Simulation summary

Within PBEsol, Mg2CdZnSO3 (space group Pm, No. 6) (remark: doubtful) is found to have a static dielectric constant of 8.7. Within r²SCAN+D3(BJ), InGa2Al3N6 (space group P31m, No. 157) is found to have a static dielectric constant of 9.2. Within PBEsol, NaLiNb2O6 (space group C2/c) is found to have a static dielectric constant of 14.2. Within PBEsol, ordered Ba0.5Sr0.5Zr0.5Ti0.5O3 (space group F-43m, No. 216) (remark: doubtful: two programs disagree under PBEsol) is found to have a static dielectric constant of 163.6.